SrCl2 (space group P-3m1) was studied in r²SCAN (remark: doubtful: it includes the strain energy of another functional's geometry), where its E − E(P63/mmc) equals -82.20 meV atom⁻¹.